When a HfP2Sc(10-10) slab [R-3m, rhombohedral] (6.4 Å film) is calculated with optB88-vdW, the density of states within about 0.2 eV of the Fermi level is 0.688 states/eV per atom. We ran HSEsol on a thin film exposing the (001) face of Cu3Ni (about 13 Å thick ({10-10} on the underlying hexagonal axes)) and found that its density of states within about 0.2 eV of the Fermi level is 0.272 states/eV per atom. When a Ni3Sr2(10-10) slab [P-3m1, trigonal] (3.5 Å film) is calculated with r2SCAN, the density of states within about 0.2 eV of the Fermi level is 0.790 states/eV per atom, the spin polarisation near the Fermi level is -54.17 % and the largest spin moment on one atom is 0.678 μB. When Ca2CuO2Cl2 [I4/mmm] is calculated with HSEsol, the density of states within about 0.2 eV of the Fermi level is 0.089 states/eV per atom.